Calculations on Bi8InSr4 in Pmm2 with r²SCAN+rVV10 yield a mean Bader basin volume (Sr) of 21.5 Å³, a mean Bader basin volume (In) of 29.9 Å³ and a mean Bader basin volume (Bi) of 40.3 Å³.
With r²SCAN, we obtain for La3B2N4 in Immm an elastic constant (C44) of 86.9 GPa, an elastic constant (C55) of 60.3 GPa and an elastic constant (C66) of 60.5 GPa.
With r²SCAN, we obtain for CaYZn in I4mm a volume of 28.2 Å³ per atom.
With r²SCAN+rVV10, we obtain for NpRb3Se8Y3 in R-3m an electron density of states mass of 6.1 m_e, an effective density of conduction states at 300 K of 3.8e+20 per cm³, a distance to the next conduction band of its spin of 0.05 eV, a hole mass of 5.6 m_e, a hole density of states mass of 4.5 m_e and an effective density of valence states at 300 K of 2.4e+20 per cm³.
With r²SCAN, we obtain for AlIr2Mg in P4/mmm (remark: metallic, and in good metals electrons carry most of the heat) a bulk over shear modulus of 1.70, a longitudinal sound speed of 5.33 km/s, a transverse sound speed of 3.06 km/s, a mean sound speed of 3.40 km/s, a Debye temperature of 421 K and a minimum lattice thermal conductivity of 1.1 W/(m K).
With r²SCAN, we obtain for BaCu6P4 in I4/mmm an absorption of a small sphere in water (400 to 700 nm) of 30 μm²/μm³ and an absorption of a small sphere in water (700 to 1350 nm) of 5.1 μm²/μm³.
With r²SCAN, we obtain for PdPt3Zr4 in Pm a resistivity times mean free path along worst axis of 24.6 ×10⁻¹⁶ Ω m².
With r²SCAN, we obtain for Hf2TaZn in P4/mmm a mean Bader basin volume (Hf) of 16.6 Å³, a mean Bader basin volume (Ta) of 23.6 Å³ and a mean Bader basin volume (Zn) of 19.8 Å³.
Calculations on Hf3NTi in Pm-3m with r²SCAN yield a mean Bader basin volume (Hf) of 19.6 Å³, a mean Bader basin volume (Ti) of 16.8 Å³ and a mean Bader basin volume (N) of 12.0 Å³.
Calculations on Ca5SnZn4 in P4/mmm with r²SCAN yield a states at the Fermi level of 0.58 per eV per atom.
With r²SCAN, we obtain for Y2NbPd9 in P4/mmm a wavelength (dip in reflectance) of 520 nm and a reflectance (dip in reflectance) of 52 %.
Calculations on Co3W in I4/mmm with r²SCAN yield a states at the Fermi level of 0.57 per eV per atom.
Calculations on F5H4K in I41/a with r²SCAN yield a quadrupole coupling size (H) of 0.198 MHz and a highest NQR line (H) of 0.149 MHz.
With r²SCAN+U+rVV10 shifted to the HSE06 gap, we obtain for KYFeCl6 in C2 an onset of direct absorption at 1 per μm of 5.18 eV, a calculated onset above band gap of 1.43 eV, an onset of direct absorption at 10 per μm of 5.73 eV, a direct absorption at 589 nm of 0.00 per μm and an efficiency of an ideal solar cell 0.5 μm thick by direct absorption of 0.0 %.
With r²SCAN+rVV10, we obtain for PaRb2SnTe4 in P2/m a field gradient Vzz (Sn) of 2.95 ×10²¹ V/m² and a field gradient's asymmetry (Sn) of 0.07.
With r²SCAN+rVV10, we obtain for Na3PaTe6U2 in C2/m a mean Bader basin volume (Na) of 10.0 Å³, a mean Bader basin volume (Pa) of 24.1 Å³, a mean Bader basin volume (U) of 24.5 Å³ and a mean Bader basin volume (Te) of 46.6 Å³.
With r²SCAN+rVV10, we obtain for SrYAgTe2S in Cmcm a bulk over shear modulus of 1.71, a longitudinal sound speed of 3.91 km/s, a transverse sound speed of 2.24 km/s, a mean sound speed of 2.49 km/s, a Debye temperature of 246 K and a minimum lattice thermal conductivity of 0.51 W/(m K).
Calculations on LiNa3O8Pb3 in R-3m with r²SCAN yield a calculated least direct gap with spin-orbit coupling of 1.27 eV.
Calculations on Tl3FeF6 in P21/c with r²SCAN+U shifted to the HSE06 gap yield an onset of direct absorption at 1 per μm of 4.07 eV, a calculated onset above band gap of 0.07 eV, an onset of direct absorption at 10 per μm of 4.58 eV, a direct absorption at 589 nm of 0.00 per μm and an efficiency of an ideal solar cell 0.5 μm thick by direct absorption of 0.0 %.
Calculations on AcBrN2Pu in P21/m with r²SCAN yield an energy above hull of 9 meV/atom, a cohesive energy of 5.27 eV/atom, a density of 7.88 g/cm³ and a formation energy with spin-orbit coupling of -1.755 eV/atom.
Calculations on Fe10LaSi2 in Immm with r²SCAN yield an electrons per atom (filled shells, Si 3p) of 3.3 and a band centre from the Fermi level (filled shells, Si 3p) of -4.01 eV.
Calculations on O12SbSc6 in R-3 with r²SCAN yield a magnetisation of 0.054 T and a spin polarisation at Fermi level of -95 %.
Calculations on Ca2Mg3Au4 in P21/c with r²SCAN yield a resistivity times mean free path along worst axis of 23.6 ×10⁻¹⁶ Ω m².
Calculations on CsErO12P4 in P21/c with r²SCAN yield an electrons per atom (filled shells, Cs 5p) of 6.0, a band centre from the valence band top (filled shells, Cs 5p) of -5.37 eV, an electrons per atom (filled shells, Er 5d) of 1.1, a band centre from the valence band top (filled shells, Er 5d) of -3.55 eV, an electrons per atom (filled shells, P 3p) of 1.1 and a band centre from the valence band top (filled shells, P 3p) of -5.45 eV.
Calculations on Hf2N2O in P1 with r²SCAN yield a shear modulus of 108 GPa, a Young's modulus of 280 GPa, a Poisson ratio of 0.29, a density of 10.5 g/cm³, a hydrostatic bulk modulus of 226 GPa and a universal anisotropy index of 0.02.
With r²SCAN, we obtain for Al2CuIr2MnTi2 in P-4m2 an elastic constant (C11) of 370 GPa, an elastic constant (C12) of 109 GPa, an elastic constant (C13) of 157 GPa, an elastic constant (C33) of 312 GPa, an elastic constant (C44) of 131 GPa and an elastic constant (C66) of 88.2 GPa.
With HSE06, we obtain for MgTe in I4/m a calculated band gap of 3.30 eV. In the lab, MgTe (phase not stated) shows a band gap of 3.6 eV.
Calculations on Ta2CuZn in P4mm with r²SCAN yield an interband ε2 (3 eV) of 16 and an interband ε2 (5 eV) of 15.
Calculations on Ag2GeTe4Tl2 in Fmm2 with r²SCAN+rVV10 shifted to the HSE06 gap yield a refractive index at 589 nm (along a) of 3.61, a refractive index at 589 nm (along b) of 3.72 and a refractive index at 589 nm (along c) of 4.38.
With r²SCAN + spin-orbit coupling, we obtain for Nb2PRbSe10 in Pc a valence spin splitting of 2 meV and a conduction spin splitting of 11 meV.
With HSE06, we obtain for Ag2CoH9Rb3 in R-3m a sizes of the largest moments within atomic spheres (Ag) of 0.14 μB, a sizes of the largest moments within atomic spheres (Co) of 0.12 μB and a sizes of the largest moments within atomic spheres (H) of 0.10 μB.
With r²SCAN, we obtain for Cu3FK2O12P3Zn in P21/m an electron mass (along b) of 33 m_e.